Within AM05, NiIn2 (Fm-3m) is found to have a density of states within about 0.2 eV of the Fermi level of 0.452 states/eV per atom, a mean Fermi velocity of 9.475 10⁵ m/s, a shear modulus (Hill average) of 37.94 GPa, a Young's modulus (Hill average) of 99.82 GPa, an elastic constant C11 of 150.9 GPa and an elastic constant C12 of 59.72 GPa.

MnFe$_2$Ni$_3$ (Pmmm, No. 47) (biaxially strained by -2.4% in the (100) plane) was studied in DFT-PBEsol, where its density of states within about 0.2 eV of the Fermi level equals 1.084 states/eV per atom, its spin polarisation near the Fermi level equals 25.92 %, its largest spin moment on one atom equals 2.346 μB and its mean in-plane stress, positive in tension equals -11.18 GPa.